formula, system, theory, remark, quadrupole coupling C_Q of ⁶⁷Zn [MHz], field-gradient asymmetry η
low-density amorphous InGaZnO4 (5.24 g/cm³), "Zn atom (neighbours O at 1.93, 1.96, 2.05 and 2.18 Å; nearest metal Ga at 2.78 Å; 3.12 Å from the defect) at interstitial H (charge +1; as a hydroxyl; nearest metals In at 2.6 Å, In at 2.7 Å, Ga at 3.0 Å, Ga at 3.1 Å and Zn at 3.1 Å)", LAK on r²SCAN geometries, such values missed their lab check; a learned potential made the glass, -29.9, 0.49